Simulation summary

Within PBEsol+DMFT, Fe substituting for Ag in AgAlTe2 (I-42d) (1 in 8) is found to have a largest lasting moment of a d shell in the paramagnet of 2.878 μB and a largest instantaneous moment of a d shell of 2.924 μB.